DFT results

Compound, Case, Functional, Remark, ΔE per adsorbed H2O with respect to the clean film (negative when adsorption is favored) [eV]
a free-standing (100) film of 6 cation layers cut from antipolar orthorhombic (Pbca) Hf0.5Zr0.5O2, "indexed on a 10.0 × 5.2 × 5.1 Å cell, Hf and Zr in alternate planes, with 2 H2O taken up on each face per 27 Å² cell", HSE06 on r²SCAN+rVV10 geometries, the same calculation in r2SCAN+rVV10 missed its lab check; the bare film is only metastable, -1.558